With rev-vdW-DF2, we obtain for MoCl4 adsorbed on Mo(321) precovered with 5.4 Al per nm² (1.11 nm² cell) (remark: this method missed its lab check on clean surfaces; it may split as it lands; an adsorbed state may be short-lived) a change in adsorption energy relative to the clean surface (positive = weaker binding) of 1.34 eV.